DFT results

Formula; Space group; System; Functional; Remark; Result
monoclinic Sr6S5Se; C2/m; (001) plane strained biaxially by +2.25%; hybrid DFT (HSE06); -; "longest Se–X distance (X = first-shell neighbor) 3.118 Å; out-of-plane strain ε⊥ for the (001) orientation -1.708 %"
PtSnSeS2; C2/m; -; hybrid DFT (HSE06); -; theoretical band-gap energy 1.96 eV
rhombohedral Al6Si5; R-3c; (0001) biaxial strain, ε∥ = -2.4%, ε⊥ = 0; MACE-MPA-0 (machine-learned potential); -; lowest ω_opt(Γ) (< 0 if imaginary) 61.49 cm⁻¹
orthorhombic In3AlAs3P; Pmm2; -; PET-OMAD-S (machine-learned potential); -; "max. Γ phonon freq. (computed cell) 371.9 cm⁻¹; In3AlP4–In3AlAs4 mixing energy (Pmm2 endmembers as reference) 1.099 meV atom⁻¹"
Nb3Ir2NiZnAl2; Amm2; -; MACE-MPA-0 (machine-learned potential); -; E_form -0.54 eV/atom
tetragonal ScTiCu4GaAl; P4/mmm; -; DFT-PBEsol; -; electron-phonon resistivity at 300 K 16.0 micro-ohm cm
orthorhombic TiNb2Mo3; Cmmm; -; DFT-PBEsol; -; atomic volume 16.0 Å3/atom
trigonal CaMg2Sb2; P-3m1; -; hybrid DFT (HSE06); -; theoretical band-gap energy 1.35 eV
hexagonal K4Na2AsP; P-6m2; -; hybrid DFT (HSE06); -; theoretical direct band gap 0.820 eV
Cd6S5Se; Pmm2; -; Stillinger-Weber (force field); -; atomic volume 25.3 Å3/atom
tetragonal Ti6Mo2Cu3Ni; I4mm; -; r²SCAN+rVV10; -; near-Fermi-level density of states (DOS, window half-width ≈ 0.4 eV) 1.054 states/eV per atom
rhombohedral SrGaB2O6; R-3; (0001) plane strained biaxially by -0.5%; PET-OMat-S (machine-learned potential); without LO-TO splitting; maximum zone-center phonon frequency (no LO-TO splitting) 1181 cm⁻¹
tetragonal Si2CGe; P-4m2; at p = 2.5 GPa; DFT (r2SCAN); -; "near-Fermi-level density of states (DOS, window half-width ≈ 0.2 eV) 0.133 states/eV per atom; Drude plasma energy ħω_p averaged over directions 2.255 eV; in-plane Drude plasma frequency 2.391 eV; ħω_p,c 1.954 eV; orientation-averaged ρλ product 53.60 10⁻¹⁶ Ω m²; (ρλ)_ab 46.37 10⁻¹⁶ Ω m²"
cubic MgZrIrCo; F-43m; (110) biaxial strain, ε∥ = +3%, ε⊥ = 0; hybrid DFT (HSE06); -; theoretical band-gap energy 0.00 eV
CdHgZn2S4; R3m; -; DFT (r2SCAN); -; E_form -0.73 eV/atom
monoclinic AlB2N3; Cm; (001) plane strained biaxially by +1%; PBEsol0; -; theoretical band-gap energy 4.65 eV